## intermetallic La3Pd2Al4 [C2/m, no. 12]
DFT-r2SCAN results
R at λ = 450 nm: 55 %
R at λ = 550 nm: 55 %
R at λ = 633 nm: 57 %
R at λ = 650 nm: 57 %

## intermetallic ScNiIn5 [P4/mmm, no. 123]
DFT-r2SCAN results
atomic volume: 21.2 Å^3/atom